| Crystal | Space group | Method | Theoretical direct band gap with SOC [eV] |
|---|---|---|---|
| SrCaYBiO6 | P222 | DFT (r2SCAN) | 2.83 |